Computed values

Al2BN2Sb [P3m1]; hybrid DFT (HSE06); calculated bandgap energy 0.00 eV